compound  case  functional  remark  result
amorphous Al2O3 with 7.2 OH per nm², carrying the product of MoCl5 → MoCl4* + Cl* (with one of the surface's O pulled off it and onto the Mo in the product's settled form, so that the unit has no bond to the surface)  H2 adsorbed, surface cell area 1.11 nm²  transition-state theory on r2SCAN+rVV10  not checked against measurements; one patch of a glass that a learned potential made; the precursor's own reaction is doubtful; the slab has a lower form  log10 of the pre-exponential for desorption of the adsorbed molecule without reaction, in s⁻¹, at 250 °C 11.9; lg(k_des/s⁻¹), molecular desorption, T = 150 °C 12.3; lg(k_des/s⁻¹), molecular desorption, T = 250 °C 12.2; lg(k_des/s⁻¹), molecular desorption, T = 350 °C 12.1; lg(k_des/s⁻¹), molecular desorption, T = 450 °C 12.1
a-Ta2O5 (4.7 OH/nm²) bearing O-MoF5* from O-H* + MoF6 → O-MoF5* + HF  H2 adsorbed, surface cell area 1.27 nm²  transition-state theory on r2SCAN+rVV10  not checked against measurements; one patch of a glass that a learned potential made; the precursor's own reaction is doubtful; the slab has a lower form  log10 of the pre-exponential for desorption of the adsorbed molecule without reaction, in s⁻¹, at 250 °C 12.8; lg(k_des/s⁻¹), molecular desorption, T = 150 °C 12.9; lg(k_des/s⁻¹), molecular desorption, T = 250 °C 12.9; lg(k_des/s⁻¹), molecular desorption, T = 350 °C 12.9; lg(k_des/s⁻¹), molecular desorption, T = 450 °C 12.9
Si(100)-(2×1), with one H on each dimer atom  H2 adsorbed, 1.18 nm² cell  transition-state theory on r2SCAN+rVV10  not checked against measurements  log10 of the pre-exponential for desorption of the adsorbed molecule without reaction, in s⁻¹, at 250 °C 12.4; lg(k_des/s⁻¹), molecular desorption, T = 250 °C 12.9; lg(k_des/s⁻¹), molecular desorption, T = 350 °C 12.8; lg(k_des/s⁻¹), molecular desorption, T = 450 °C 12.7
amorphous WO3 with 4.1 OH per nm² (a model of tungsten's native oxide), carrying the product of O-H* + MoO2Cl2 → O-MoO2Cl* + HCl  H2 adsorbed, surface cell area 1.46 nm²  transition-state theory on r2SCAN+rVV10  not checked against measurements; one patch of a glass that a learned potential made; the precursor's own reaction is doubtful  log10 of the pre-exponential for desorption of the adsorbed molecule without reaction, in s⁻¹, at 250 °C 11.8; lg(k_des/s⁻¹), molecular desorption, T = 150 °C 12.5; lg(k_des/s⁻¹), molecular desorption, T = 250 °C 12.4; lg(k_des/s⁻¹), molecular desorption, T = 350 °C 12.3; lg(k_des/s⁻¹), molecular desorption, T = 450 °C 12.2
β-Si3N4(0001) with 6.0 OH and 6.0 NH per nm², carrying the product of O-H* + MoCl5 → O-MoCl4* + HCl  H2 adsorbed, surface cell area 1.50 nm²  transition-state theory on r2SCAN+rVV10  not checked against measurements; the precursor's own reaction is doubtful; the slab has a lower form  log10 of the pre-exponential for desorption of the adsorbed molecule without reaction, in s⁻¹, at 250 °C 11.6; lg(k_des/s⁻¹), molecular desorption, T = 150 °C 12.3; lg(k_des/s⁻¹), molecular desorption, T = 250 °C 12.2; lg(k_des/s⁻¹), molecular desorption, T = 350 °C 12.1; lg(k_des/s⁻¹), molecular desorption, T = 450 °C 12.0
OH-terminated amorphous TiO2 (4.1 OH nm⁻²)  MoCl5 adsorbed on a full inhibitor layer of ethanol (bound by EtOH + OH* → C2H5O* + H2O; 4.1 per nm²), surface cell area 1.46 nm²  transition-state theory on r2SCAN+rVV10  not checked against measurements; one patch of a glass that a learned potential made; with estimated vibrations  log10 of the pre-exponential for desorption of the adsorbed molecule without reaction, in s⁻¹, at 400 °C 18.6; lg(k_des/s⁻¹), molecular desorption, T = 550 °C 9.7